BaSbAsP (Cm) by SCAN (remark: doubtful: it includes the strain energy of another functional's geometry) => alloy formation enthalpy from the C2/m parent compounds BaAs2P and BaSb2P 16.43 meV atom⁻¹